Calculated properties

compound  symmetry  method  remark  enthalpy of formation [eV/atom]  measured
Ta4NiAl  I422  r²SCAN  -  -0.20  -
tetragonal CdAg  I41/amd  MACE-MPA-0 (machine-learned potential)  -  -0.07  CdAg (Pm-3m): formation enthalpy -10.9 kJ/mol (298 K)
AgZn2BO4  I-42m  PBEsol  -  -1.50  -
Cs2AlVTe4  C2  optPBE-vdW  -  -0.76  -
rhombohedral Cd3HgZn3S7  R3m  PBEsol  -  -0.63  -
monoclinic Sc7InO12  Pm  r²SCAN+D3(BJ)-ATM  doubtful: it includes the strain energy of another functional's geometry  -3.50  -
LaIr  R-3m  optB88-vdW  -  -0.53  -
tetragonal Sr2In2O5  I-42m  MACE-MPA-0 (machine-learned potential)  -  -2.19  -
tetragonal Sc2ZrZn  P4/mmm  RPA@r²SCAN  -  -0.19  -
orthorhombic TiIr  Pmma  LDA  doubtful: it includes the strain energy of another functional's geometry  -0.86  -
orthorhombic AuS2Cl  C2221  r²SCAN+D4  -  -0.26  -
stannite-type Ag2ZnGeS4  -  LDA  -  -0.43  Ag2ZnGeS4 (phase not stated): formation enthalpy -449.2 kJ/mol (298.15 K, from equilibrium with GeS, GeS2 and ZnS, extrapolated from about 500 K, EMF of galvanic cells)
monoclinic Ga6AsP2Sb3  C2/m  PBEsol+D3(BJ)  doubtful: it includes the strain energy of another functional's geometry  -0.04  -
cubic V3W5  Im-3m  r²SCAN  -  -0.09  -
tetragonal Zr2TiAg  P42/mmc  r²SCAN  -  0.04  -
CaAlLaAg  P4mm  HSE06  -  -0.30  -
monoclinic Cu2ZnSnO4  C2/m  r²SCAN+D3(BJ)  -  -1.26  -
Hf3WCN3  Amm2  r²SCAN  -  -1.29  -
monoclinic Cd2Mg4SOTe4  C2  LDA  doubtful: it includes the strain energy of another functional's geometry  -0.91  -
rhombohedral NaRhS2  R-3m  RPA@r²SCAN  -  -0.97  -
monoclinic YSc2In2N5  Cm  PET-OMAD-S+D3(BJ) (machine-learned potential)  -  -1.24  -
matlockite-type PbFBr  -  HSE06  -  -1.74  -
Mo2S2SeTe  P3m1  PBEsol  doubtful: it includes the strain energy of another functional's geometry  -0.46  -
thortveitite-type zinc pyrophosphate  -  SCAN  doubtful: it includes the strain energy of another functional's geometry  -2.25  Zn2P2O7 (C2/c): formation enthalpy -600 kcal/mol, or -2.365 eV/atom (single crystal, 298.15 K)
tetragonal Ba2ZrTaO6  P4/mmm  r²SCAN  -  -3.37  -
orthorhombic ordered Si0.5Ge0.125Sn0.375  Amm2  HSE06  -  0.15  -
tetragonal RbNa2TaSe4  I-42m  r²SCAN+D3(BJ)  -  -1.22  -
TaRuZnNi  Pmmm  BEEF-vdW  -  -0.21  -
Al2C  P63/mmc  LDA  doubtful: it includes the strain energy of another functional's geometry  -0.04  -
tetragonal ordered NaBa0.5Sr0.5As  P-4m2  PBEsol+D3  -  -0.84  -
tetragonal ordered NaMg0.5Cd0.5As  P-4m2  BEEF-vdW  -  -0.49  -
SrPtSi3  I4mm  PBEsol  -  -0.73  -